Computed values

Crystal; Space group; System; experiment; Method; Result
NiZnAl4; #97; Cu substituting for Ni (Cu_Ni), 1 in 4; -; DFT-PBEsol; "a 6.060 Å; c lattice constant 4.819 Å; mean dopant-site bond length (CN = 10) 2.590 Å; ΔV/V (per-atom volumes) 1.077 %"
BaCaSi4; #10; -; -; DFT-PBE; "a 5.201 Å; lattice constant b 4.010 Å; c lattice constant 6.864 Å"
HgMnO3; #221; Ag substituting for Hg (Ag_Hg), 25% Ag; -; DFT-PBE; "a 3.791 Å; mean dopant-site bond length (CN = 12) 2.711 Å; ΔV/V (per-atom volumes) -0.957 %"
C15 Laves phase TaV2; -; Hf substituting for Ta (Hf_Ta), 1 in 8; -; DFT (r2SCAN); "a 7.130 Å; mean dopant-site bond length (CN = 16) 3.013 Å; ΔV/V (per-atom volumes) 0.880 %"
MgCu2; #166; Fe substituting for Cu (Fe_Cu) (site 2 of 2), under -1.5% of biaxial strain in the (111) plane, 6.25% Fe; -; DFT-PBEsol; "a 4.835 Å; c lattice constant 12.17 Å; mean dopant-site bond length (CN = 6) 2.443 Å; ΔV/V (per-atom volumes) 0.119 %"
HfTiN2; #123; -; -; DFT-PBEsol; "a 3.094 Å; c lattice constant 4.366 Å; mass density 10.11 g/cm3; average nearest-neighbour interatomic distance 2.183 Å; shortest interatomic distance 2.183 Å"
Hf2Ti2NbN5; #160; W substituting for Nb (W_Nb), 1 in 4; -; DFT (r2SCAN); "a 3.107 Å; c lattice constant 38.00 Å; mean dopant-site bond length (CN = 6) 2.221 Å; ΔV/V (per-atom volumes) -0.324 %"
NaLiAl2O4; #7; -; -; DFT-PBE; "a 5.095 Å; lattice constant b 6.840 Å; c lattice constant 5.426 Å"
InAlN2; #156; O substituting for N (O_N) (site 4 of 6), 1 in 18; -; DFT-PBE; "a 3.337 Å; c lattice constant 16.58 Å; mean dopant-site bond length (CN = 4) 2.195 Å; ΔV/V (per-atom volumes) 0.450 %"
Ga3AlP4; #115; Sb substituting for P (Sb_P) (next to 4 Ga), 1 in 16; -; DFT (r2SCAN); "a 3.894 Å; c lattice constant 10.98 Å; mean dopant-site bond length (CN = 4) 2.554 Å; ΔV/V (per-atom volumes) 2.269 %"
HfTiSi2; R-3m; V substituting for Ti, 1 in 8; -; DFT-PBEsol; "a 3.779 Å; c lattice constant 16.51 Å; mean dopant-site bond length (CN = 6) 2.466 Å; ΔV/V (per-atom volumes) -0.833 %"
pyrite-type NiS2; -; -; a = 5.682 Å (pyrite type, synthesised in LiCl-KCl melt, X-ray powder diffraction), density 4.47 g/cm³ (vaesite, from X-ray cell); DFT-PBEsol; "a 5.521 Å; mass density 4.848 g/cm3; average nearest-neighbour interatomic distance 2.164 Å; shortest interatomic distance 2.086 Å"
Janus SnSSe; #156; P substituting for S (P_S), 1 in 9; -; PBE+D3(BJ); "a 3.779 Å; c lattice constant 5.642 Å; mean dopant-site bond length (CN = 3) 2.630 Å; ΔV/V (per-atom volumes) -2.714 %"
CaZrSi2; #38; -; -; DFT-PBE; "a 3.757 Å; lattice constant b 4.095 Å; c lattice constant 10.45 Å; mass density 3.875 g/cm3; average nearest-neighbour interatomic distance 2.645 Å; shortest interatomic distance 2.458 Å"
AgAlTe2; #6; -; -; DFT-PBEsol; "a 7.409 Å; lattice constant b 7.802 Å; c lattice constant 7.466 Å; lattice angle β of the conventional cell 93.18 deg"
CdPtF6; R-3; Sn substituting for Pt, 1 in 4; -; DFT-PBE; "a 5.355 Å; c lattice constant 14.70 Å; mean dopant-site bond length (CN = 6) 1.992 Å; ΔV/V (per-atom volumes) 2.232 %"
Fe7Co; #229; Ni substituting for Co (Ni_Co), 1 in 4; -; DFT-PBE; "a 5.697 Å; mean dopant-site bond length (CN = 8) 2.483 Å; ΔV/V (per-atom volumes) 0.468 %"
Mo2SSe3; #156; N substituting for S (N_S), 1 in 4; -; r2SCAN+D3(BJ); "a 3.254 Å; c lattice constant 12.80 Å; mean dopant-site bond length (CN = 3) 1.999 Å; ΔV/V (per-atom volumes) -1.231 %"
α-Ta5Si3; -; -; a = 9.82 Å (T1, tetragonal); DFT-PBE; "a 6.560 Å; c lattice constant 11.94 Å"
PtSeTe; #156; As substituting for Se (As_Se), 1 in 9; -; PBE+D3(BJ); "a 3.919 Å; c lattice constant 4.889 Å; mean dopant-site bond length (CN = 3) 2.571 Å; ΔV/V (per-atom volumes) -0.612 %"
AuAg9In2; Cmmm; -; -; DFT (r2SCAN); "a 5.828 Å; lattice constant b 17.69 Å; c lattice constant 4.201 Å; mass density 10.72 g/cm3; average nearest-neighbour interatomic distance 2.904 Å; In–neighbour distance averaged over the 12 closest atoms 2.953 Å"
Föppl-structure LiO; -; F substituting for O (F_O), 1 in 16; -; DFT-PBE; "a 3.137 Å; c lattice constant 7.961 Å; mean nearest-neighbor distance d_NN of the dopant site 1.968 Å; ΔV/V (per-atom volumes) 2.235 %"
CaAl2PbSi; P3m1; -; -; DFT-PBE; "a 4.345 Å; c lattice constant 7.485 Å; mass density 4.470 g/cm3; average nearest-neighbour interatomic distance 2.701 Å; shortest interatomic distance 2.539 Å"
LaCd4; Fmmm; -; -; DFT-PBEsol; "a 6.267 Å; lattice constant b 6.277 Å; c lattice constant 12.53 Å; mass density 7.929 g/cm3; average nearest-neighbour interatomic distance 2.906 Å; Cd–neighbour distance averaged over the 5 closest atoms 2.857 Å"